DFT results

crystal & case & theory & remark & result \\
\hline
unpassivated, adsorbate-free Si(001) surface, 2×1 & reaction 2 P (top layer) → P2(g) + a dimer vacancy (desorption of a group V dimer) at the two atoms of one dimer (bare P and bare P), 2.36 nm² surface cell & HSE06-D3(BJ)//r²SCAN+rVV10 & not checked against measurements; its electronic state is in doubt & E$_{rxn}$ to fully separated products 5.57 eV \\
the reaction CH4* → CH3* + H* on Ir(211) & - & r²SCAN+rVV10//rev-vdW-DF2 & not checked against measurements & ΔE of reaction with adsorbates at infinite separation -0.94 eV \\
Ge(111), with one H on each top Ge atom & etch step (*Ge)GeI3 → *GeI + GeI2(g) (GeI2 leaving), 1.25 nm² cell & r²SCAN+rVV10 & not checked against measurements & reaction energy (to the adsorbed products, before desorption) 0.35 eV \\
the reaction cyclo[CH(SiCl)CHCHCHCH]* → cyclo[CH(Si)CHCHCHCH]* + Cl* on Si-terminated hexagonal MoSi2(10-11) & - & r²SCAN+rVV10//rev-vdW-DF2 & not checked against measurements & ΔE of reaction with adsorbates at infinite separation -0.61 eV \\
reaction dmap* + HI* → Hdmap* + I* on Ni(111) & Hdmap: 1-dimethylamino-2-propanol, dmap: 1-dimethylamino-2-propoxide & RPBE//rev-vdW-DF2 & not checked against measurements & ΔE of reaction with adsorbates at infinite separation -1.46 eV \\
reaction Ti(CH3CH(CH3)OH)(CH3CH(CH3)O)3N* → Ti(CH3CH(CH3)O)3N* + CH3CH(CH3)OH* on N/Ti-terminated TiN(100) & - & rev-vdW-DF2 & this method puts whole depositions too far uphill & ΔE of reaction with adsorbates at infinite separation 0.10 eV \\
dissociation of adsorbed Ru(CO)$_3$ into adsorbed Ru(CO)$_2$ and CO on the Al-terminated RuAl(100) surface & - & RPBE//rev-vdW-DF2 & this method puts whole depositions too far uphill & ΔE of reaction with adsorbates at infinite separation 0.83 eV \\
the reaction CH3C(CH2)CH2* → tmm* + H* on Ru(0001) & tmm: trimethylenemethane & optB88-vdW//rev-vdW-DF2 & not checked against measurements & ΔE of reaction with adsorbates at infinite separation -0.55 eV \\
bare C54-TiSi2(001) & reaction [C4H9O3P]H* + Hf(NMe2)4 → [C4H9O3P]Hf(NMe2)3* + HNMe2 (Hf(NMe2)4 = tetrakis(dimethylamido)hafnium) at a full inhibitor layer of butylphosphonic acid (bound by BuPO3H2 → PC4H10O3* + H*; 3.8 per nm²), less one molecule per cell,, 1.57 nm² cell & optB88-vdW//r²SCAN+rVV10 & not checked against measurements; a chelated product may be lower; the slab has a lower form & reaction energy to the adsorbed products, relative to the separated reactants -2.26 eV; E(separated products) − E(separated reactants) -2.14 eV \\
surface step W(CH$_3$)$_6$* + H* ⟶ W(CH$_3$)$_5$* + CH$_4$* on tetragonal WSi$_2$(112) terminated by Si & - & optB88-vdW//rev-vdW-DF2 & this method puts whole depositions too far uphill & ΔE of reaction with adsorbates at infinite separation -0.91 eV \\
the reaction MoO2F2* + AlH2* → AlH2F* + MoO2F* on Mo(110) & - & optB88-vdW//rev-vdW-DF2 & this method puts whole depositions too far uphill & ΔE of reaction with adsorbates at infinite separation -1.05 eV \\
CH$_2$C(CH$_2$)N(ads) → CH$_2$C(CH)N(ads) + H(ads) on Al-terminated θ-phase CuAl$_2$(001) & - & RPBE//rev-vdW-DF2 & not checked against measurements; the surface itself rearranges & ΔE of reaction with adsorbates at infinite separation 1.09 eV \\
otherwise clean Ge(001)-2×1 & reaction SiH2* → SiH* + H* (decomposition of an adsorbed fragment; the group's H moves to a surface Ge atom that is bonded to its site) bridging neighbouring atoms of two dimers in one row (Ge and Sn), 2.56 nm² cell & RPBE//r²SCAN+rVV10 & not checked against measurements; the initial surface has a lower form; the surface rearranged as it relaxed & reaction energy to the product at the most stable site found -0.03 eV \\
(111) surface of silicon with one Cl atop every top-layer Si atom & etch step F(g) → F (on its neighbour Si), with the surface's Si-Si parted (the first reaction of F• near the Si-Si back bond of (*Si)2SiCl2; once the site has reacted with 1 Cl2), 1.15 nm² surface cell & r²SCAN+rVV10 & not checked against measurements; an adsorbed atom starts beneath the surface; includes the strain of a crowded layer & energy of reaction, separated reactants to product -3.61 eV \\
dissociation step *RhCl(PF3)2 → *RhCl(PF3) + *PF3 on the (110) facet of RhAl terminated by both Al and Rh & - & rev-vdW-DF2 & this method puts whole depositions too far uphill & ΔE of reaction with adsorbates at infinite separation -0.97 eV \\
CH$_3$CCHCCH$_3$(ads) → CH$_3$CCHCCH$_2$(ads) + H(ads) on Al$_3$Sc(111) with mixed Al/Sc termination & - & optB88-vdW//rev-vdW-DF2 & not checked against measurements & ΔE of reaction with adsorbates at infinite separation 0.40 eV \\
AlN(0001) surface terminated by NH$_2$ on three quarters of the top Al and by NH$_3$ on the remaining quarter & reaction Mo(CO)6 → Mo(CO)5* + CO, 1.00 nm² supercell & ωB97M-V//r²SCAN+rVV10 & not checked against measurements; the polar slab has an unscreened field & reaction energy to the adsorbed products, relative to the separated reactants -0.06 eV; E(separated products) − E(separated reactants) 0.14 eV; reaction energy for desorption of the gaseous product 0.20 eV \\
a-SiO$_2$ (4.1 OH/nm²) & reaction Ru(acac)2(CO)2 → Ru(acac)2(CO)* + CO (Ru(acac)2(CO)2 = bis(acetylacetonato)dicarbonylruthenium) at a full inhibitor layer of (dimethylamino)trimethylsilane (bound by SiMe3(NMe2) + H* → SiC3H9* + C2H7N; 2.8 per nm²), 1.45 nm² supercell & rev-vdW-DF2//r²SCAN+rVV10 & not checked against measurements; one patch of a glass that a learned potential made; the slab has a lower form & reaction energy to the adsorbed products, relative to the separated reactants 2.32 eV \\
(0001)-oriented β-Si$_3$N$_4$ covered by OH and NH species at respective areal densities of 6.0 and 6.0 per nm² & etch step (*N)SiF3 + HF(g) + NH3(g) → *NH + NH3(g) + SiF4(g) (HF breaking the last Si-N back bond, with NH3 as the proton's relay; once the site has reacted with 2 HF), 1.50 nm² surface cell & rev-vdW-DF2//r²SCAN+rVV10 & not checked against measurements; the surface is metastable, as it has a lower form & net energy change from isolated reactants to isolated products -0.58 eV; ΔE$_{rxn}$ (separated reactants → separated products, best site found) -0.70 eV; ΔE$_{rxn}$ from isolated reactants to adsorbed products (before desorption) -1.48 eV; total desorption energy of the two gaseous products 0.90 eV \\
Co(0001) with 1.2 Cl per nm² on its terrace & etch step *Co + *Cl → CoCl(g) (the Co is an adatom, and takes Cl from the terrace), 0.84 nm² cell & rev-vdW-DF2//r²SCAN+rVV10 & not checked against measurements & E$_{rxn}$ to the adsorbed product state 0.25 eV \\
native oxide of molybdenum, modeled as amorphous MoO$_3$ with 4.1 OH per nm² & reaction C2H5O* → C2H4O + H* at a full inhibitor layer of ethanol (bound by EtOH + OH* → C2H5O* + H2O; 3.4 per nm²), 1.46 nm² supercell & rev-vdW-DF2//r²SCAN+rVV10 & r2SCAN+rVV10 missed its lab check on layers' densities and losses; one patch of a glass that a learned potential made & reaction energy ΔE, products fully separated 1.47 eV \\
dissociation of adsorbed SiH$_2$OC(CH$_3$)(CHC(CH$_3$)(O)) into adsorbed SiHOC(CH$_3$)(CHC(CH$_3$)(O)) and an adsorbed H atom on the (211) surface of Rh & - & optB88-vdW//rev-vdW-DF2 & not checked against measurements; a bond is so stretched that an adsorbate may be little more than its pieces & ΔE of reaction with adsorbates at infinite separation -0.57 eV \\
clean (111) facet of Pt & reaction Ru(tmm)(CO)3 → Ru(tmm)(CO)2* + CO* (Ru(tmm)(CO)3 = tricarbonyl(trimethylenemethane)ruthenium) at a full inhibitor layer of aniline (bound by aniline → aniline*; 1.8 per nm²), 1.67 nm² supercell & r²SCAN+rVV10 & not checked against measurements; the inhibitors move aside, over an unknown barrier & reaction energy to the adsorbed products, relative to the separated reactants -2.33 eV \\
hydroxylated monoclinic ZrO$_2$($\bar{1}$11) with 4.5 bridging OH nm⁻² & reaction O-H* + Ru(EtCp)2 → O-Ru(EtCp)* + EtCpH (Ru(EtCp)2 = bis(ethylcyclopentadienyl)ruthenium) at a full inhibitor layer of aniline (bound by aniline + OH* → C6H6N* + H2O; 2.3 per nm²), 1.33 nm² supercell & rev-vdW-DF2//r²SCAN+rVV10 & not checked against measurements & E(separated products) − E(separated reactants) 1.42 eV \\
a-HfO$_2$ surface covered with fluorine at 6.7 atoms/nm² & reaction F* + aniline → NHPh* + HF, 1.19 nm² supercell & HSE06-D3(BJ)//r²SCAN+rVV10 & not checked against measurements; one patch of a glass that a learned potential made; the slab has a lower form & reaction energy to the adsorbed products, relative to the separated reactants -0.21 eV; E(separated products) − E(separated reactants) 0.81 eV; reaction energy for desorption of the gaseous product 1.02 eV \\
the reaction CH3CH2CH2* → CH3CHCH2* + H* on Si-terminated Mo3Si(110) & - & optB88-vdW//rev-vdW-DF2 & not checked against measurements & ΔE of reaction with adsorbates at infinite separation 0.83 eV \\
amorphous TiO2 with 4.1 OH per nm² & reaction MoOF4 → MoOF3* + F*, 1.46 nm² cell & optB88-vdW//r²SCAN+rVV10 & not checked against measurements; one patch of a glass that a learned potential made & reaction energy to the adsorbed products, relative to the separated reactants -1.25 eV \\
reaction Mo((CH3)3CN)(NH2)* → Mo((CH3)3CN)* + NH2* on Mo/N-terminated β-Mo2N(001) & - & RPBE//rev-vdW-DF2 & this method puts whole depositions too far uphill; the program warned about an electronic state & ΔE of reaction with adsorbates at infinite separation 1.15 eV \\
surface decomposition of SiF$_3$CH$_3$* to SiF$_2$CH$_3$* + F* on the Si termination of TaSi$_2$(10$\bar{1}$2) & - & RPBE//rev-vdW-DF2 & not checked against measurements & ΔE of reaction with adsorbates at infinite separation 0.21 eV \\
clean (111) facet of Cu & reaction Si(nBu)(OH)3 → C4H11O3Si* + H* (by C-H scission; Si(nBu)(OH)3 = butyltrihydroxysilane), 0.88 nm² supercell & rev-vdW-DF2//r²SCAN+rVV10 & not checked against measurements & E(adsorbed products) − E(separated reactants), with the surface annealed 0.10 eV \\
amorphous Y$_2$O$_3$ network & reaction Y-O + HF → Y-F + H-O of one molecule with one Y-O bond, for one 2.25 Å bond chosen as representative, with 6 O around the Y under attack and 4 Y around the leaving O, at 97°, 100° and 149° to the bond & r²SCAN+rVV10 & this method missed its lab check on reaction energies; a learned potential made the glass; other bonds change too; the search is unsure in glasses with a metal; the molecule falls apart with no barrier; the attacked bond doesn't fully break & ΔE$_r$ with respect to the isolated gas molecule and the empty glass host (exothermic if < 0) -0.84 eV \\
hydrogenated amorphous silicon (a-Si:H) containing 10% hydrogen (H$_{12}$Si$_{108}$ supercell) & reaction Si-Si + H2O → Si-OH + H-Si of one molecule with one Si-Si bond, 3 typical bonds, averaged & r²SCAN on r²SCAN+rVV10 geometries & the same calculation in r2SCAN+rVV10 missed its lab check on reaction energies; a learned potential made the glass; some cells of the glass have a lower form; many such bonds gave no path & ΔE$_r$ with respect to the isolated gas molecule and the empty glass host (exothermic if < 0) 0.92 eV \\